Calculated properties

Within DFT (PBEsol), monoclinic BaInGa2Ge (C2, #5) is found to have a mean density of states in a window of roughly ±0.4 eV centred on EF of 0.365 states/eV per atom.
Within r2SCAN meta-GGA, a neutral vacant B site in orthorhombic Pt2Pd4B (Fddd, #70) (28 atoms per supercell, pure elements as reference) is found to have a formation energy E_f of 1.49 eV.
tetragonal YCo4Sn6 (I-42m, #121) was studied in MACE-MPA-0 (machine-learned potential), where its V/N equals 19.0 Å³ per atom.
The (101) surface plane of tetragonal ZrTiAg (P4/nmm, #129) (slab thickness = 9.7 Å) was studied in DFT-LDA, where its mean density of states in a window of roughly ±0.2 eV centred on EF equals 1.320 states/eV per atom.
orthorhombic Ta4Pd (Fmmm, #69) was studied in r2SCAN meta-GGA, where its cell parameter a equals 3.413 Å, its length of lattice vector b equals 4.548 Å, its unit cell dimension c equals 22.32 Å, its calculated density equals 15.92 g/cm^3, its mean distance to the closest neighbouring atom equals 2.779 Å and its minimum nearest-neighbour distance equals 2.742 Å.
Within PET-OMAD-S (machine-learned potential), a neutral vacant Sn site in tetragonal In10Sn4Bi (I4/m, #87) (30 atoms per supercell, pure elements as reference) is found to have a formation energy E_f of 0.42 eV.
Within r2SCAN meta-GGA, orthorhombic FeSeO4 (Pmn2_1, #31) (remark: not the ground state) is found to have a theoretical bandgap of 0.60 eV.
A neutral vacant Ti site in cubic Ti3In (Pm-3m, #221) (32 atoms per supercell) was studied in r2SCAN meta-GGA, where its mean density of states in a window of roughly ±0.4 eV centred on EF equals 1.252 states/eV per atom.
A neutral Ge-on-Si antisite (site 1 of 7) in Ge3Si7C2 (P3m1) (36-atom cell) was studied in r2SCAN meta-GGA, where its mean density of states in a window of roughly ±0.4 eV centred on EF equals 0.093 states/eV per atom.
The (100) surface plane of tetragonal LaInO (P4/nmm, #129) (slab thickness = 8.1 Å) was studied in r2SCAN+D4 (remark: doubtful), where its mean density of states in a window of roughly ±0.2 eV centred on EF equals 0.591 states/eV per atom.
Within r2SCAN meta-GGA, the (10-10) surface plane of hexagonal VMoSi (P-62m, #189) (slab thickness = 5.7 Å) is found to have a mean density of states in a window of roughly ±0.2 eV centred on EF of 0.825 states/eV per atom.
Within DFT-LDA, O on the As site (site 2 of 3) in rhombohedral In6PAs5 (R3, #146) (1 of 20 replaced) (remark: doubtful: it includes the strain energy of another functional's geometry) is found to have a ΔE_sub of -1.28 eV.
Within DFT (PBEsol), Al on the Pt site in cubic PtSi2 (Fm-3m, #225) (1 of 16 replaced) is found to have a ΔE_sub of 2.97 eV.
Within r2SCAN meta-GGA, Ba2Sn2S5O (I4/mmm) (remark: doubtful: the cell and its end members may not have kept one structure) is found to have a mixing energy relative to BaSnO3 and BaSnS3 in the Pm-3m structure of 42.70 meV per atom.
Within HISS, the (010) surface of Mg2ZnO3 (Ama2) (7.9 Å film) is found to have a theoretical bandgap of 4.68 eV.
Within r2SCAN meta-GGA, the (110) surface plane of tetragonal CaZr4Zn5 (P4/mmm, #123) (slab thickness = 4.7 Å) is found to have a mean distance to the closest neighbouring atom of 2.798 Å, a film thickness (nucleus to nucleus) of 2.934 Å and a minimum nearest-neighbour distance of 2.703 Å.
In substituting for Ge (next to 1 Ge and 3 Sn) in Sn5Ge5Si2 (Pm) (1 in 10) was studied in r2SCAN meta-GGA, where its mean density of states in a window of roughly ±0.4 eV centred on EF equals 0.150 states/eV per atom.
The (11-20) surface plane of trigonal Y3AsS2 (P-3m1, #164) (slab thickness = 3.9 Å) was studied in DFT-LDA (remark: doubtful: it includes the strain energy of another functional's geometry), where its surface formation energy equals 1.34 J/m2.
The (100) surface plane of monoclinic V5Pd7 (C2/m, #12) (slab thickness = 12.2 Å) was studied in MEAM (force field), where its surface formation energy equals 2.26 J/m2.
Within r2SCAN meta-GGA, tetragonal Ca3MgAg2 (P4/mmm, #123) is found to have a mean density of states in a window of roughly ±0.4 eV centred on EF of 0.697 states/eV per atom.
Within vdW-DF3-opt1, a (100) film of Pb4CdTe5 (about 8 Å thick ({322} on the underlying cubic axes), with S for the outermost Te) is found to have a theoretical bandgap of 0.49 eV.
Ga on the Sn site in hexagonal Ta2V3Sn (P6_3/mmc, #194) (25% Ga-doped) was studied in vdW-DF-cx, where its mean density of states in a window of roughly ±0.4 eV centred on EF equals 1.091 states/eV per atom.
The (110) surface plane of tetragonal MgTaPt2 (P4/mmm, #123) (slab thickness = 8.1 Å) was studied in HISS+SOC, where its WF equals 4.59 eV.
Zn substituting for Mg in MgIn2SnAs4 (I-42m) (1 in 4) was studied in HSE06 hybrid DFT (remark: doubtful: it includes the strain energy of another functional's geometry), where its ΔE_sub equals 0.61 eV.